According to DD-PBE0 on HSE06 geometries, Sb on Ge's site next to a vacancy of Ge in diamond-cubic Ge [Fd-3m] (at the measured lattice, charge 0, spin 1/2, about Cs symmetry, nucleus: Ge with 3 Ge at 2.47 Å, with the most spin) (remark: the isotropic part lacks core polarization) has an isotropic hyperfine coupling A_iso of the ⁷³Ge nucleus of -139 MHz and a ⁷³Ge dipolar hyperfine constant T (A∥ = a_iso + 2T) of -16.3 MHz. At the DD-PBE0 on HSE06 geometries level, an iridium atom occupying a silicon lattice site (Ir(Si)) in zinc-blende Si0.5Ge0.5 [F-43m, #216] (an ordered alloy, charge 0, spin 1/2, about C3v symmetry, nucleus: Ge with 1 Ir at 2.39 Å and 3 Si at 2.39 Å, 2.39 Å from the atom with the most spin) (remark: rough, as it's sensitive to the k-mesh; the isotropic part lacks core polarization) shows an isotropic hyperfine coupling A_iso of the ⁷³Ge nucleus of -21.6 MHz and a ⁷³Ge dipolar hyperfine constant T (A∥ = a_iso + 2T) of -7.52 MHz. At the DD-PBE0 on HSE06 geometries level, a tungsten atom occupying a germanium lattice site (W(Ge)) in rutile germanium dioxide (charge +1, spin 1/2, about D2h symmetry, nucleus: Ge with 6 O at 1.87 to 1.94 Å, 3.47 Å from the atom with the most spin, mean of 4 alike) (remark: the isotropic part lacks core polarization) shows an isotropic hyperfine coupling A_iso of the ⁷³Ge nucleus of -11.4 MHz and a ⁷³Ge dipolar hyperfine constant T (A∥ = a_iso + 2T) of -0.42 MHz. According to HSE06, a germanium–chlorine defect pair (Ge(Zr)–Cl(O)) in m-zirconia (charge 0, spin 1/2, on the O site with 3 Zr at a mean 2.09 Å, about C1 symmetry, nucleus: Ge with 4 O at 1.82 to 2.16 Å and 1 Cl at 2.43 Å, part of the defect and with the most spin) (remark: this charge is never the stable one; the isotropic part lacks core polarization) has an isotropic hyperfine coupling A_iso of the ⁷³Ge nucleus of -1131 MHz and a ⁷³Ge dipolar hyperfine constant T (A∥ = a_iso + 2T) of -11.7 MHz. According to PBEsol on HSE06 geometries, a germanium-vacancy complex (V(C)–Ge(C)) in diamond (carbon) (charge -1, spin 1/2, about C2h symmetry, nucleus: Ge with 6 C at 2.00 to 2.02 Å, part of the defect, 2.02 Å from the atom with the most spin) (remark: not a gapped ground state in this method; the isotropic part lacks core polarization) has an isotropic hyperfine coupling A_iso of the ⁷³Ge nucleus of 24.4 MHz and a ⁷³Ge dipolar hyperfine constant T (A∥ = a_iso + 2T) of -0.68 MHz. According to r²SCAN on HSE06 geometries, a vacancy–germanium defect pair (V(Y)–Ge(Y)) in cubic yttrium oxide [Ia-3, #206] (charge -1, spin 1/2, on the Y site with 6 O at a mean 2.28 Å and the Y site with 6 O at a mean 2.28 Å, about C1 symmetry, nucleus: Ge with 4 O at 1.76 to 1.81 Å, part of the defect, 2.85 Å from the atom with the most spin) (remark: this charge is never the stable one; the isotropic part lacks core polarization) has an isotropic hyperfine coupling A_iso of the ⁷³Ge nucleus of 1.90 MHz and a ⁷³Ge dipolar hyperfine constant T (A∥ = a_iso + 2T) of 0.08 MHz. According to r²SCAN on HSE06 geometries, an oxygen–germanium defect pair (O(N)–Ge(Al)) in wurtzite aluminum nitride [P6_3mc, #186] (charge -1, spin 1/2, about C1 symmetry, nucleus: Ge with 2 N at 1.98 to 2.02 Å, part of the defect and with the most spin) (remark: this charge is never the stable one; the isotropic part lacks core polarization) has an isotropic hyperfine coupling A_iso of the ⁷³Ge nucleus of 17.0 MHz and a ⁷³Ge dipolar hyperfine constant T (A∥ = a_iso + 2T) of -19.8 MHz. According to HSE06, a sulfur–germanium defect pair (S(O)–Ge(Si)) in low quartz (silica) (charge +1, spin 1/2, about C1 symmetry, nucleus: Ge with 3 O at 1.70 to 1.72 Å and 1 S at 2.25 Å, part of the defect, 2.25 Å from the atom with the most spin) (remark: the isotropic part lacks core polarization) has an isotropic hyperfine coupling A_iso of the ⁷³Ge nucleus of 10.4 MHz and a ⁷³Ge dipolar hyperfine constant T (A∥ = a_iso + 2T) of 0.52 MHz.